When the reaction AlCl3 → AlCl2* + Cl* at a full inhibitor layer of aniline (bound by aniline → C6H6N* + ½ H2; 5.4 per nm²) on bare Cu(111) slab (1.48 nm² periodic slab model) is calculated with optB88-vdW//r²SCAN+rVV10 (remark: not checked against measurements; an inhibitor lifts off the surface, over an unknown barrier; includes a rearrangement of the surface; the top may be a constrained point on the way into the layer), the apparent barrier (transition state vs. separated reactants) is -0.18 eV and the TS energy on the inhibited surface relative to that on the uninhibited surface, each at its best site is 0.85 eV.